Formula & Space group & Functional & Result & expt. \\
\hline
rhodium niobium selenide RhNb₃Se₆ & P6₃22 & r²SCAN & partial DOS of Rh 4d states at E_F per eV and Rh atom 0.98; partial DOS of Nb 4d states at E_F per eV and Nb atom 0.73; partial DOS of Se 4p states at E_F per eV and Se atom 0.17 & - \\
intermetallic Sr₂Ag₃Zn₄Al & P4̄m2 & r²SCAN & average QTAIM atomic volume of Sr 19.7 Å3; average QTAIM atomic volume of Ag 25.4 Å3; average QTAIM atomic volume of Zn 20.2 Å3; average QTAIM atomic volume of Al 17.9 Å3 & - \\
Sb2 Si1 & Pbam & r²SCAN+rVV10 & electron effective mass m* 0.39 m_0 & - \\
TaFe4Pd & F-43m & r²SCAN & on-site magnetic moment m_Ta -0.70 Bohr magnetons; on-site magnetic moment m_Fe 2.57 Bohr magnetons; on-site magnetic moment m_Pd 0.21 Bohr magnetons & - \\
AuZn13 & C2/m & r²SCAN & imaginary part of the interband dielectric function at 0.5 eV 122; imaginary part of the interband dielectric function at 0.75 eV 88; imaginary part of the interband dielectric function at 1 eV 65; imaginary part of the interband dielectric function at 1.25 eV 70; imaginary part of the interband dielectric function at 1.5 eV 53; imaginary part of the interband dielectric function at 2 eV 39 & - \\
Sr₂Ga₂F₁₀·H₂O & Cmce & r²SCAN shifted to the HSE06 gap & direct absorption onset at α = 1 μm⁻¹ 8.52 eV; calculated blueshift of the absorption onset from the bandgap 0.38 eV; direct absorption onset at α = 10 μm⁻¹ 9.16 eV; direct absorption coefficient at 589 nm 0.00 per μm; η_max of an ideal 0.5 μm thick solar cell (direct transitions only) 0.0 % & - \\
Fr1 O6 Pu1 Sb1 & Imma & r²SCAN+U & E_above_hull 52 meV per atom; ρ_calc 7.42 g/cc & - \\
vanadium nickel nitride V₄Ni₂N & Fd3̄m & r²SCAN & volume per atom 11.2 Å^3/atom & - \\
C₁₀H₈O₆Pb & C2/c & r²SCAN+rVV10 & average QTAIM atomic volume of Pb 23.3 Å3; average QTAIM atomic volume of H 4.9 Å3; average QTAIM atomic volume of C 8.3 Å3; average QTAIM atomic volume of O 15.2 Å3 & - \\
rhodium iridium zinc germanide RhIrZn₄Ge₂ & P6̄m2 & r²SCAN & nearest-neighbour bond length d(Ir–Ge) 2.39 Å; nearest-neighbour bond length d(Rh–Ge) 2.39 Å; nearest-neighbour bond length d(Rh–Zn) 2.62 Å; nearest-neighbour bond length d(Ir–Zn) 2.65 Å & - \\
intermetallic LaYRh₂ & Amm2 & r²SCAN & real part of the dielectric function at 633 nm -0.26; dielectric loss factor ε″ at 633 nm wavelength 28 & - \\
intermetallic FeRh₅Ga₂ & I4/mmm & r²SCAN & formation energy -0.38 eV per atom & - \\
SrYCuSi3 & Fmmm & r²SCAN & Y 4d orbital occupancy per atom 2.1; normalized first moment of the occupied Y 4d projected density of states about E_F -2.43 eV; Cu 3d orbital occupancy per atom 9.7; normalized first moment of the occupied Cu 3d projected density of states about E_F -3.72 eV; Si 3p orbital occupancy per atom 3.3; normalized first moment of the occupied Si 3p projected density of states about E_F -3.34 eV & - \\
NbCr2 & P63/mmc & r²SCAN & Nb-site V_zz 0.92 ×10²¹ V/m²; EFG asymmetry parameter η at the Nb site 0.36; Nb quadrupolar coupling constant C_Q (absolute value) 7.09 MHz; highest NQR transition frequency for Nb 1.17 MHz & - \\
calcium titanium oxide Ca₃Ti₂O₇ & Imm2 & r²SCAN shifted to the HSE06 gap & direct absorption onset at α = 1 μm⁻¹ 4.35 eV; calculated blueshift of the absorption onset from the bandgap 0.61 eV; direct absorption onset at α = 10 μm⁻¹ 4.75 eV; direct absorption coefficient at 589 nm 0.00 per μm; η_max of an ideal 0.5 μm thick solar cell (direct transitions only) 0.0 % & - \\
N1 S1 Sn2 Sr6 & Fm3̄m & r²SCAN+rVV10 & Sr-site V_zz -14.5 ×10²¹ V/m²; EFG asymmetry parameter η at the Sr site 0.00; Sr quadrupolar coupling constant C_Q (absolute value) 107 MHz; highest NQR transition frequency for Sr 17.9 MHz; Sn-site V_zz 0.00 ×10²¹ V/m²; N-site V_zz 0.00 ×10²¹ V/m² & - \\
magnesium scandium tungsten oxide Mg₂ScWO₆ & P1 & r²SCAN+U shifted to the HSE06 gap & refractive index in the long-wavelength limit 2.10; clamped-ion dielectric permittivity ε(∞) 4.42; index of refraction n for 589 nm light 2.12; double refraction at long wavelengths 0.047; double refraction for 589 nm light 0.100; direct absorption onset at α = 1 μm⁻¹ 1.83 eV & - \\
potassium lanthanum yttrium selenide K₃LaY₂Se₆ & C2/m & r²SCAN+rVV10 & Se 4p orbital occupancy per atom 4.9; mean energy of the filled selenium 4p states measured from the valence band edge -1.36 eV & - \\
iridium germanide Ir₃Ge₄ & C2/m & r²SCAN & elastic stiffness constant C46 -2.4 GPa & - \\
ordered Ba₀.₂₅Sr₀.₇₅Al₂ & R3m & r²SCAN & average QTAIM atomic volume of Ba 26.3 Å3; average QTAIM atomic volume of Sr 19.7 Å3; average QTAIM atomic volume of Al 25.4 Å3 & - \\
C₁₂H₁₃N₃O & P1̄ & r²SCAN+rVV10 & conduction-band effective mass at 16° from the normal to the (001) plane 5.4 m_0; electron effective mass m_e* (9° off the b-axis) 16 m_0 & - \\
nickel cobalt selenide Ni₂CoSe₄ & Imma & r²SCAN & ρλ figure of merit along the worst transport axis 22.1 ×10⁻¹⁶ Ω m² & - \\
S1 Se1 Ti1 & P2₁/m & HSE06 & calculated energy band gap 0.14 eV & - \\
AlN & Fm-3m & r²SCAN shifted to the HSE06 gap & refractive index in the long-wavelength limit 2.12; clamped-ion dielectric permittivity ε(∞) 4.48; index of refraction n for 589 nm light 2.14; reciprocal dispersive power 59; direct absorption onset at α = 1 μm⁻¹ 7.28 eV; calculated blueshift of the absorption onset from the bandgap 1.20 eV & AlN (P63mc): refractive index = 2.154 (at 589 nm), electronic permittivity = 4.6 \\